Calculated properties

Y2Ni5Cu5 (#47) by r²SCAN -> formation energy from the elements -0.25 eV per atom